Formula	Method	Remark	Formation energy [eV/atom]
a-GeAsTe (atomic ratio Ge:As:Te = 28:18:54)	r2SCAN+D3	a learned potential made the glass	0.0690
amorphous Al50Si35La15 oxynitride with 35% N	r2SCAN meta-GGA	a learned potential made the glass	-2.451
amorphous Si58Y42 oxynitride with 34% N	r2SCAN meta-GGA	a learned potential made the glass	-2.614
amorphous As19Se63.2Te17.8	r2SCAN+D3	a learned potential made the glass	0.0378
amorphous Sb24Se57Te19	r2SCAN+D3	a learned potential made the glass	-0.0620
a-GaGeS (atomic ratio Ga:Ge:S = 8:30:62)	r2SCAN+D3	a learned potential made the glass	-0.352
a-AsTe (atomic ratio As:Te = 42:58)	r2SCAN+D3	a learned potential made the glass	0.112
a-GaSiSe (atomic ratio Ga:Si:Se = 13:7:80)	r2SCAN+D3	a learned potential made the glass	-0.210
amorphous As24Ge16Te60	r2SCAN+D3	a learned potential made the glass	0.0850
a-Si₁₇.₁Ta₁₄O₆₉	r2SCAN meta-GGA	a learned potential made the glass	-2.923
a-GaGeSbSe (atomic ratio Ga:Ge:Sb:Se = 8:24:10:58)	r2SCAN+D3	a learned potential made the glass	-0.254
a-Si₁₆.₂Y₁₂.₁La₅.₉Sc₂.₆O₆₃.₂	r2SCAN meta-GGA	a learned potential made the glass	-3.409
amorphous Si68Al20La12 oxynitride with 22% N	r2SCAN meta-GGA	a learned potential made the glass	-2.581
a-Si₁₆.₂Al₁₃.₅Mg₈.₉O₆₁.₅	r2SCAN meta-GGA	a learned potential made the glass	-2.982
a-AsTeSe (atomic ratio As:Te:Se = 40:49.2:10.8)	r2SCAN+D3	a learned potential made the glass	0.0867
amorphous Si44Y28Mg20Ta8 oxynitride with 17% N	r2SCAN meta-GGA	a learned potential made the glass	-2.85